{"formula": "monoclinic CoLa3Mg", "sg": "C2/m, monoclinic", "xc": "r²SCAN", "La-5d N(E_F) per eV per La atom": 1.11, "La-4f N(E_F) per eV per La atom": 0.11, "Co-3d N(E_F) per eV per Co atom": 0.40}
{"formula": "rhombohedral ordered Ba0.75Sr0.25Pt2", "sg": "R3m, rhombohedral", "xc": "r²SCAN", "interband ε_2 at 3 eV": 8.4, "interband ε_2 at 5 eV": 7.6}
{"formula": "monoclinic Mo2Pt", "sg": "C2/m, monoclinic", "xc": "r²SCAN", "reflectance at 450 nm [%]": 61, "reflectance at 550 nm [%]": 63, "reflectance at 633 nm [%]": 65, "reflectance at 650 nm [%]": 65}
{"formula": "monoclinic ordered Mg2.5Zn2.5Rh", "sg": "C2/m, monoclinic", "xc": "r²SCAN", "EFG V_zz (Rh) [×10²¹ V/m²]": -4.59, "electric field gradient asymmetry η at the rhodium nucleus": 0.11}
{"formula": "Hf2Ni3Zn", "sg": "P4mm", "xc": "r²SCAN", "color coordinate L*": 74, "a*": 0.00, "color parameter b*": -1, "metric chroma C*_ab": 1}
{"formula": "trigonal ordered Cs1.5K0.5NaAs", "sg": "P3m1, trigonal", "xc": "r²SCAN+rVV10", "As 4p orbital occupancy per atom": 4.8, "occupied As 4p band centre relative to the VBM [eV]": -0.40}
{"formula": "tetragonal AuTi", "sg": "P4/mmm, tetragonal", "xc": "r²SCAN", "EFG V_zz (Ti) [×10²¹ V/m²]": 2.66, "electric field gradient asymmetry η at the titanium nucleus": 0.00, "abs(C_Q) for Ti [MHz]": 15.9, "position of the highest-frequency peak in the titanium NQR spectrum [MHz]": 3.41}
{"formula": "monoclinic ORbS2U", "sg": "P2_1/m, monoclinic", "xc": "r²SCAN+rVV10", "conduction-band density-of-states effective mass [m_e]": 13, "N_C (300 K) [cm⁻³]": 1.2e+21, "splitting between the lowest CB and the next like-spin CB [eV]": 0.04, "hole density-of-states effective mass [m_e]": 28, "N_v at 300 K [cm⁻³]": 3.8e+21, "E(VB) − E(VB−1) in the spin channel of the valence-band maximum [eV]": 0.04}
{"formula": "trigonal CNTi4Zn2", "sg": "P-3m1, trigonal", "xc": "r²SCAN", "interband ε_2 at 3 eV": 13, "interband ε_2 at 5 eV": 12}
{"formula": "monoclinic Cu3N3Ti4Zr2", "sg": "C2/c, monoclinic", "xc": "r²SCAN", "DOS at E_F [per eV per atom]": 0.62}
{"formula": "CoPt3", "sg": "Pmm2", "xc": "r²SCAN", "E_form [eV/atom]": -0.03}
{"formula": "Ho2Ru2O7", "sg": "Fd-3m", "xc": "r²SCAN", "net non-4f magnetic moment [μB per formula unit]": 0.00}
{"formula": "tetragonal Ba2FO3Rh", "sg": "P4/nmm, tetragonal", "xc": "r²SCAN", "C11 [GPa]": 216, "C12 [GPa]": 49.2, "C13 [GPa]": 63.0, "C33 [GPa]": 120, "C44 [GPa]": 28.8, "C66 [GPa]": 49.3}
{"formula": "tetragonal ordered Cs0.5K0.5YbP", "sg": "P4mm, tetragonal", "xc": "r²SCAN+rVV10", "occupied Yb 4f band centre relative to the VBM [eV]": -0.09, "P 3p orbital occupancy per atom": 4.2, "occupied P 3p band centre relative to the VBM [eV]": -2.64}
{"formula": "orthorhombic Cd2O8PaPu", "sg": "Cmmm, orthorhombic", "xc": "r²SCAN", "Pu 6d orbital occupancy per atom": 1.6, "occupied Pu 6d band centre relative to the VBM [eV]": -3.58, "Pu 5f orbital occupancy per atom": 4.7, "occupied Pu 5f band centre relative to the VBM [eV]": -1.99, "O 2p orbital occupancy per atom": 4.6, "occupied O 2p band centre relative to the VBM [eV]": -2.32}
{"formula": "Sc2GaVO6", "sg": "R3", "xc": "r²SCAN+U", "bulk modulus [GPa]": 198}
{"formula": "monoclinic Br3F6K2", "sg": "C2/c, monoclinic", "xc": "r²SCAN", "DOS at E_F [per eV per atom]": 0.18}
{"formula": "tetragonal Hf2RuTi", "sg": "P4/mmm, tetragonal", "xc": "r²SCAN", "abs(m_spin) on Ti (SOC) [μB]": 1.14}
{"formula": "rhombohedral BiCO3", "sg": "R-3m, rhombohedral", "xc": "r²SCAN+rVV10", "conduction-band density-of-states effective mass [m_e]": 0.96, "N_C (300 K) [cm⁻³]": 2.4e+19, "energy of the next conduction band above the lowest one [eV]": 1.27, "hole effective mass m_h* [m_e]": 0.66, "hole density-of-states effective mass [m_e]": 0.85, "N_v at 300 K [cm⁻³]": 2e+19}
{"formula": "monoclinic Br6CuPuTl", "sg": "C2/c, monoclinic", "xc": "r²SCAN+U+rVV10", "E_form [eV/atom]": -1.18}
{"formula": "MnN2O2", "sg": "P21/m", "xc": "r²SCAN+rVV10", "ΔE_hull [meV per atom]": 96, "cohesive energy per atom [eV/atom]": 4.92, "calculated density [g/cm3]": 2.47}
{"formula": "hexagonal B2Cr", "sg": "P6_3/mmc, hexagonal", "xc": "r²SCAN", "interband ε_2 at 0.5 eV": 34, "interband ε_2 at 0.75 eV": 53, "interband ε_2 at 1 eV": 23, "interband ε_2 at 1.25 eV": 30, "interband ε_2 at 1.5 eV": 28, "interband ε_2 at 2 eV": 14}
{"formula": "monoclinic ordered Mg0.5Zn0.5Te", "sg": "Cm, monoclinic", "xc": "r²SCAN+rVV10 shifted to the HSE06 gap", "n_∞": 2.48, "ε_∞": 6.16, "n at 589 nm": 2.68, "optical anisotropy Δn in the long-wavelength limit": 0.029, "birefringence at 589 nm": 0.041, "direct absorption edge (α = 1 μm⁻¹) [eV]": 2.59}
{"formula": "triclinic C6H8ClN3O5", "sg": "P-1, triclinic", "xc": "r²SCAN+rVV10", "splitting of the top two valence bands [eV]": 0.08}